Computed values

## In5Bi in R32, neutral In-on-Bi antisite, 24-atom cell
DFT-PBEsol results
avg. 1NN radial relaxation around the defect (+ outward, − inward): -0.032 Å
maximum host-atom displacement Δr_max: 0.058 Å